the reaction Ru(chd)(CO)3* + O* → Ru(chd)(CO)2* + CO2* on Ru(10-15) (chd: 1,3-cyclohexadiene) was studied in r2SCAN+rVV10//rev-vdW-DF2 (remark: the same calculation in rev-vdW-DF2 missed its lab check; the barrier may be far too high, as the path may not begin at the reactant's lowest pose; only an estimate, as no saddle converged), where its ΔE‡ from the separately adsorbed reactants equals 1.41 eV.
Within optB88-vdW//rev-vdW-DF2, the step Rh(CH₂CHCH₂)* + H* ⟶ CH₃CHCH₂* + Rh* on the Rh(100) slab (remark: the same calculation in rev-vdW-DF2 missed its lab check; the saddle is only one stage's, and another may be higher; DFT didn't follow the whole path) is found to have a ΔE‡ from the separately adsorbed reactants of 0.72 eV.
Within optB88-vdW//rev-vdW-DF2, the reaction Mo(PhMe)2* + O* → Mo(cyclo[C(CH2)CHCHCHCHCH])(PhMe)* + OH* on Mo(110) precovered with 9.1 O per nm² (1.75 nm² cell) (remark: the same calculation in rev-vdW-DF2 missed its lab check on clean surfaces' barriers; includes a transfer of charge that depends on the cell, and is probably overstated; the barrier may be too high, as the path starts above the reactants' lowest state) is found to have a ΔE‡ from the separately adsorbed reactants of 2.09 eV.
the reaction CC(O)CCHO* + O* → CC(O)CCO* + OH* on Ir(100) was studied in r2SCAN+rVV10//rev-vdW-DF2 (remark: the same calculation in rev-vdW-DF2 missed its lab check; a much lower path may exist), where its ΔE‡ from the separately adsorbed reactants equals 1.65 eV.